Simulation summary

PBEsol run on isolated Ti adatom at the A-type step (square microfacet) of Pt(111) (remark: the same calculation in r2SCAN+rVV10 missed its lab check on barriers) finished: upper-terrace diffusion barrier (hopping) = 0.238 eV, diffusion barrier for hopping along the lower step edge = 0.878 eV, step-descent barrier by hopping, from the upper step edge = 0.842 eV, ESB for a descending hop (descent transition state relative to terrace transition state) = 0.622 eV, E_a for step descent by exchange (initial state at the upper step edge) = 0.197 eV, ES barrier for descent by exchange, E_saddle(step) − E_saddle(terrace) = -0.023 eV
PBEsol run on isolated Ag adatom at a close-packed step edge of Rh(100) (remark: the same calculation in r2SCAN+rVV10 missed its lab check on barriers) finished: upper-terrace diffusion barrier (hopping) = 0.512 eV, diffusion barrier for hopping along the lower step edge = 0.332 eV, step-descent barrier by hopping, from the upper step edge = 0.760 eV, ESB for a descending hop (descent transition state relative to terrace transition state) = 0.271 eV
r2SCAN+rVV10 run on single Al adatom at an A-type step on Al(111) with 50% Bi in the edge row, at every other site (remark: this method missed its lab check on barriers; the adatom is metastable, as it's lower once it enters or rearranges the surface; the added element's arrangement is assumed) finished: upper-terrace diffusion barrier (hopping) = 0.054 eV, diffusion barrier for hopping along the lower step edge = 0.228 eV, step-descent barrier by hopping, from the upper step edge = 0.594 eV, ESB for a descending hop (descent transition state relative to terrace transition state) = 0.667 eV, E_a for step descent by exchange (initial state at the upper step edge) = 0.018 eV, ES barrier for descent by exchange, E_saddle(step) − E_saddle(terrace) = 0.091 eV
r2SCAN+rVV10 run on isolated Hf adatom at a close-packed step edge of Cu(100) (remark: this method missed its lab check on barriers; the adatom is metastable, as it's lower once it enters or rearranges the surface) finished: upper-terrace diffusion barrier (hopping) = 0.594 eV, diffusion barrier for hopping along the lower step edge = 0.347 eV, step-descent barrier by hopping, from the upper step edge = 1.367 eV, ESB for a descending hop (descent transition state relative to terrace transition state) = 1.019 eV, E_a for step descent by exchange (initial state at the upper step edge) = 0.258 eV, ES barrier for descent by exchange, E_saddle(step) − E_saddle(terrace) = -0.091 eV